r2SCAN predicts that PdZn3 [I4/mmm] has an a-axis lattice constant of 3.710 Å, a unit-cell edge length c of 8.065 Å, a theoretical density of 9.052 g/cc, an average nearest-neighbor distance of 2.623 Å and a minimum nearest-neighbour distance of 2.623 Å. r2SCAN+D3(BJ) predicts that the Bi_S defect (site 3 of 4) in Hf3PtS8 [No. 12] (1 of 24 replaced) has an a-axis lattice constant of 13.61 Å, a unit cell dimension b of 3.598 Å, a unit-cell edge length c of 12.28 Å, a mean distance between the dopant and its 3 nearest neighbours of 2.988 Å and an atomic volume change ΔΩ/Ω0 of 3.047 %. r2SCAN predicts that the W_Mo defect in Ir3Ge7-type trimolybdenum heptaantimonide (x_W = 16.7%) has an a-axis lattice constant of 9.628 Å, a mean distance between the dopant and its 9 nearest neighbours of 2.857 Å and an atomic volume change ΔΩ/Ω0 of 0.219 %. r2SCAN gives HfNbPd [No. 129] an a-axis lattice constant of 3.413 Å, a unit-cell edge length c of 9.319 Å, a theoretical density of 11.56 g/cc, an average nearest-neighbor distance of 2.759 Å and a minimum nearest-neighbour distance of 2.756 Å. r2SCAN predicts that the Ni_Pt defect in CaLaPt4 [No. 216] (1 of 16 replaced) has an a-axis lattice constant of 7.713 Å, a mean distance between the dopant and its 6 nearest neighbours of 2.637 Å and an atomic volume change ΔΩ/Ω0 of -1.116 %. r2SCAN predicts that the Br_Se defect in Cs2Cd2OSe2 [No. 12] (1 of 8 replaced) has an a-axis lattice constant of 13.51 Å, a unit cell dimension b of 4.457 Å, a unit-cell edge length c of 8.341 Å, a mean distance between the dopant and its 3 nearest neighbours of 3.060 Å and an atomic volume change ΔΩ/Ω0 of 2.893 %. PBEsol gives Sn substituting for Mg (site 1 of 3) in Ca6Mg5Al [C2/m] (1 in 10) an a-axis lattice constant of 9.479 Å, a unit cell dimension b of 16.35 Å, a unit-cell edge length c of 5.430 Å, a mean distance between the dopant and its 14 nearest neighbours of 3.564 Å and an atomic volume change ΔΩ/Ω0 of -1.233 %. r2SCAN gives SnGa4O7 [Pmn21] an a-axis lattice constant of 12.95 Å, a unit cell dimension b of 5.328 Å and a unit-cell edge length c of 5.064 Å. r2SCAN gives the Cd_Ni defect in dinickel boride (Ni2B) [No. 140] (1 of 16 replaced) an a-axis lattice constant of 4.996 Å, a unit-cell edge length c of 4.282 Å, a mean distance between the dopant and its 15 nearest neighbours of 2.552 Å and an atomic volume change ΔΩ/Ω0 of 4.450 %. r2SCAN gives Zr3MoC2N2 [No. 8] an a-axis lattice constant of 10.74 Å, a unit cell dimension b of 3.238 Å, a unit-cell edge length c of 5.588 Å, a theoretical density of 7.313 g/cc, an average nearest-neighbor distance of 2.224 Å and an interaxial angle β in the conventional cell of 99.78 deg. r2SCAN gives Te substituting for P in In3GaPSb3 [R3m] (1 in 4) an a-axis lattice constant of 4.506 Å, a unit-cell edge length c of 43.86 Å, a mean distance between the dopant and its 4 nearest neighbours of 2.953 Å and an atomic volume change ΔΩ/Ω0 of 3.048 %. PBEsol predicts that CrRhNi2 [P4/mmm] has an a-axis lattice constant of 3.565 Å and a unit-cell edge length c of 3.623 Å. r2SCAN gives Ca2BiAs [No. 123] an a-axis lattice constant of 3.586 Å and a unit-cell edge length c of 8.413 Å. r2SCAN gives Hf substituting for Nb in TaNbMo6 [P4/mmm] (1 in 4) an a-axis lattice constant of 4.508 Å, a unit-cell edge length c of 6.375 Å, a mean distance between the dopant and its 8 nearest neighbours of 2.790 Å and an atomic volume change ΔΩ/Ω0 of 0.449 %. r2SCAN predicts that the C_N defect (site 2 of 5) in In3Ga3N5As [No. 156] (1 of 20 replaced) has an a-axis lattice constant of 3.478 Å, a unit-cell edge length c of 17.37 Å, a mean distance between the dopant and its 4 nearest neighbours of 2.125 Å and an atomic volume change ΔΩ/Ω0 of -0.105 %. r2SCAN gives Ta substituting for Cr in C40 CrSi2 [P6222] (1 in 9) an a-axis lattice constant of 4.427 Å, a unit-cell edge length c of 6.339 Å, a mean distance between the dopant and its 10 nearest neighbours of 2.574 Å and an atomic volume change ΔΩ/Ω0 of 3.166 %. PBEsol predicts that Pb substituting for As in Ag2AlAsS4 [P1] (1 in 4) has an a-axis lattice constant of 5.129 Å, a unit cell dimension b of 6.050 Å, a unit-cell edge length c of 6.541 Å, a mean distance between the dopant and its 4 nearest neighbours of 2.753 Å and an atomic volume change ΔΩ/Ω0 of 3.527 %. r2SCAN gives Hf2Ti3Al2C3 [No. 166] an a-axis lattice constant of 3.159 Å and a unit-cell edge length c of 49.43 Å. r2SCAN predicts that the Pd_Ag defect (site 3 of 4) in Ag9ZnAl2 [No. 123] (1 of 18 replaced) (remark: doubtful: the k-mesh, or the interpolation on it, may be too coarse) has an a-axis lattice constant of 4.002 Å and a unit-cell edge length c of 12.32 Å. r2SCAN gives La2Ni4GeP3 [No. 35] an a-axis lattice constant of 5.705 Å, a unit cell dimension b of 5.708 Å and a unit-cell edge length c of 9.779 Å. r2SCAN+D3(BJ) gives Sn substituting for Zr (next to 6 Te) in Zr3Se2Te4 [P-3m1] (1 in 12) an a-axis lattice constant of 3.930 Å, a unit-cell edge length c of 19.75 Å, a mean distance between the dopant and its 6 nearest neighbours of 2.942 Å and an atomic volume change ΔΩ/Ω0 of 1.330 %. r2SCAN predicts that vanadium substituting for silicon in ordered HfGe0.5Si0.5O4 [No. 35] (1 of 4 replaced) has an a-axis lattice constant of 6.461 Å, a unit cell dimension b of 6.487 Å, a unit-cell edge length c of 6.073 Å, a mean distance between the dopant and its 6 nearest neighbours of 1.938 Å and an atomic volume change ΔΩ/Ω0 of 1.299 %. r2SCAN predicts that As substituting for Sb in LaSn2Sb [P4/mmm] (1 in 8) has an a-axis lattice constant of 4.651 Å, a unit-cell edge length c of 5.141 Å, a mean distance between the dopant and its 12 nearest neighbours of 3.362 Å and an atomic volume change ΔΩ/Ω0 of -0.739 %. r2SCAN predicts that Y2Pt3ZnGa4 [No. 21] has an a-axis lattice constant of 5.844 Å, a unit cell dimension b of 5.870 Å and a unit-cell edge length c of 10.69 Å. r2SCAN predicts that the O_N defect (site 6 of 6) in Ti6HfCN6 [No. 160] (x_O = 4.17%) has an a-axis lattice constant of 3.045 Å, a unit-cell edge length c of 51.88 Å, a mean distance between the dopant and its 6 nearest neighbours of 2.213 Å and an atomic volume change ΔΩ/Ω0 of 0.148 %. PBEsol gives Fe3Co [No. 139] an a-axis lattice constant of 3.963 Å and a unit-cell edge length c of 11.21 Å. r2SCAN gives As substituting for N (site 7 of 8) in Ga2AlB5N8 [R3m] (12.5% As) an a-axis lattice constant of 2.908 Å, a unit-cell edge length c of 57.39 Å, a mean distance between the dopant and its 4 nearest neighbours of 1.949 Å and an atomic volume change ΔΩ/Ω0 of 12.63 %. r2SCAN gives the W_Mo defect in Mo6BiSe8 [No. 148] (1 of 12 replaced) (remark: doubtful: the cells may differ in a second way, such as a distortion that only some of them made, so their differences needn't come from the stated change) an a-axis lattice constant of 9.668 Å, a unit-cell edge length c of 11.83 Å and an atomic volume change ΔΩ/Ω0 of 0.955 %. HSE06 predicts that Rb2Zn3S4 [No. 72] has an a-axis lattice constant of 5.803 Å, a unit cell dimension b of 11.16 Å and a unit-cell edge length c of 13.66 Å. r2SCAN predicts that a sheet of Cu2MoCl6 has an a-axis lattice constant of 6.318 Å and a height difference Δz between the highest and lowest atoms of 2.869 Å. rev-vdW-DF2 predicts that vanadium(IV) sulfide (VS2) [No. 64] has an a-axis lattice constant of 3.167 Å, a unit cell dimension b of 5.471 Å, a unit-cell edge length c of 23.29 Å, a theoretical density of 3.787 g/cc, an average nearest-neighbor distance of 2.346 Å and an average interlayer spacing of 5.822 Å. r2SCAN predicts that Ru substituting for Ge (site 2 of 2) in 4H-Ge [P63/mmc] (1 in 32) has an a-axis lattice constant of 3.996 Å, a unit-cell edge length c of 13.14 Å, a mean distance between the dopant and its 4 nearest neighbours of 2.386 Å and an atomic volume change ΔΩ/Ω0 of -0.367 %.